Computed values

Formula & Space group & System & Method & Remark & Result \\
\hline
manganese rhodium boride Mn$_2$RhB$_2$ & Cmmm & +3% shear strain between [010] and [001] & r2SCAN & - & density of states within about 0.2 eV of the Fermi level 0.370 states/eV per atom; spin polarisation near the Fermi level 23.54 %; largest spin moment on one atom 3.088 μB; energy relative to the unstrained cell 4.493 meV/atom; shear stress 4.789 GPa \\
Ti$_4$RhPd intermetallic & P4/mmm & -2% biaxial strain in the (001) plane & LDA & - & density of states within about 0.2 eV of the Fermi level 0.704 states/eV per atom \\
RhNiHg$_2$ intermetallic & P4/mmm & on the lattice of RhNiZn2 & PBEsol & - & density of states within about 0.2 eV of the Fermi level 0.274 states/eV per atom; mean Fermi velocity 6.611 10⁵ m/s; largest spin moment on one atom 0.000 μB \\
NiAs-type AlAs & P6$_3$/mmc & +1% uniaxial strain along [0001] & PBEsol & - & density of states within about 0.2 eV of the Fermi level 0.223 states/eV per atom; mean Fermi velocity 6.238 10⁵ m/s; energy relative to the unstrained cell 0.375 meV/atom; uniaxial stress, positive in tension 1.030 GPa \\
Nb$_3$W$_2$Mo intermetallic & P2/m & +2.25% uniaxial strain along [001], other dimensions held & r²SCAN+SOC & - & density of states within about 0.2 eV of the Fermi level 0.665 states/eV per atom \\
magnesium tin sulfide Mg$_3$SnS$_4$ & P4/mmm & +5.4% shear strain between [100] and [001] & r²SCAN-L & - & density of states within about 0.2 eV of the Fermi level 0.020 states/eV per atom; energy relative to the unstrained cell 6.666 meV/atom; shear stress 2.027 GPa \\
STeW & P$\bar{3}$m1 & - & rVV10 & - & density of states within about 0.2 eV of the Fermi level 0.372 states/eV per atom \\
HfAuCu$_4$ intermetallic & F$\bar{4}$3m & +2% biaxial strain in the (001) plane, other dimensions held & PBEsol & - & density of states within about 0.2 eV of the Fermi level 0.528 states/eV per atom; energy relative to the unstrained cell 12.74 meV/atom; mean in-plane stress, positive in tension 7.167 GPa \\
AgNi$_2$Co$_3$ intermetallic & P4/mmm & - & vdW-DF-cx & - & density of states within about 0.2 eV of the Fermi level 1.286 states/eV per atom; spin polarisation near the Fermi level -77.51 %; largest spin moment on one atom 1.732 μB \\
TiVMo2O6 & R3 & - & WC & doubtful & density of states within about 0.2 eV of the Fermi level 0.411 states/eV per atom; spin polarisation near the Fermi level -77.99 %; largest spin moment on one atom 1.550 μB \\
Ti2MoSn & Cmcm & - & r2SCAN & - & density of states within about 0.2 eV of the Fermi level 0.392 states/eV per atom \\
Ta$_3$AuZn$_2$ intermetallic & P4/mmm & on the lattice of Ta3CuZn2 & PBEsol & - & density of states within about 0.2 eV of the Fermi level 0.461 states/eV per atom \\
Bi$_2$Pt intermetallic & Fm$\bar{3}$m & - & PBEsol & - & density of states within about 0.2 eV of the Fermi level 0.357 states/eV per atom; shear modulus (Hill average) 28.37 GPa; Young's modulus (Hill average) 77.58 GPa; elastic constant C11 158.9 GPa; elastic constant C12 66.86 GPa; elastic constant C44 20.30 GPa \\
alpha-Ti & P63/mmc & - & LDA & - & density of states within about 0.2 eV of the Fermi level 1.131 states/eV per atom; mean Fermi velocity 2.698 10⁵ m/s \\
La$_5$Ag intermetallic & P4/mmm & - & HSE06 & - & density of states within about 0.2 eV of the Fermi level 1.365 states/eV per atom; shear modulus (Hill average) 13.24 GPa; Young's modulus (Hill average) 33.87 GPa; elastic constant C11 44.01 GPa; elastic constant C12 15.49 GPa; elastic constant C13 21.40 GPa \\
ZrAg$_5$ intermetallic & Cmmm & on the lattice of ZrPd5 & AM05 & - & density of states within about 0.2 eV of the Fermi level 0.681 states/eV per atom \\
Zr$_2$AuAg intermetallic & I4/mmm & on the lattice of Zr2AuZn & PBEsol & - & density of states within about 0.2 eV of the Fermi level 0.977 states/eV per atom; mean Fermi velocity 5.236 10⁵ m/s; Drude plasma energy (along c) 6.179 eV; resistivity times mean free path, ρλ (mean over directions) 6.309 10⁻¹⁶ Ω m²; resistivity times mean free path, ρλ (in the basal plane) 5.678 10⁻¹⁶ Ω m²; resistivity times mean free path, ρλ (along c) 8.112 10⁻¹⁶ Ω m² \\
ordered ZnS$_{0.2}$Se$_{0.6}$Te$_{0.2}$ & R3m & on the lattice of Sn5SSe3Te & vdW-DF-C09 & - & density of states within about 0.2 eV of the Fermi level 0.540 states/eV per atom \\
PdZrF6 & R-3 & - & PBEsol+U+SOC & - & density of states within about 0.2 eV of the Fermi level 0.886 states/eV per atom \\
MgAuCuSn intermetallic & F$\bar{4}$3m & - & r²SCAN+rVV10 & - & density of states within about 0.2 eV of the Fermi level 0.273 states/eV per atom; mean Fermi velocity 9.928 10⁵ m/s; Drude plasma energy (mean over directions) 6.340 eV; resistivity times mean free path, ρλ (mean over directions) 13.30 10⁻¹⁶ Ω m² \\
barium zirconium phosphide BaZrP$_2$ & R$\bar{3}$m & - & r2SCAN & - & density of states within about 0.2 eV of the Fermi level 0.130 states/eV per atom \\
HfPdZn$_4$ intermetallic & P6/mmm & - & HSE06 & - & density of states within about 0.2 eV of the Fermi level 0.217 states/eV per atom \\
ReNi$_5$ intermetallic & Cmmm & - & HSE06 & - & density of states within about 0.2 eV of the Fermi level 0.490 states/eV per atom \\
HfCu intermetallic & P4/nmm & - & r²SCAN+rVV10 & - & density of states within about 0.2 eV of the Fermi level 0.506 states/eV per atom; mean Fermi velocity 4.910 10⁵ m/s \\